Calculated properties

Formula & Symmetry & Theory & Excess enthalpy over a mechanical mixture of C2 Hf$_3$S$_2$Se$_2$Te$_2$ and C2 Zr$_3$S$_2$Se$_2$Te$_2$ [meV atom⁻¹] \\
\hline
Zr$_2$HfS$_2$Se$_2$Te$_2$ & C2 & rVV10 & 0.669 \\